{"formula": "Ca1 Ga2 O5 Pb1", "sg": "Cm", "xc": "HSE", "remark": "doubtful: it includes the strain energy of another functional's geometry", "E_mix (ref. Ca2Ga2O5 and Pb2Ga2O5, both Ima2) [meV per atom]": 16.48}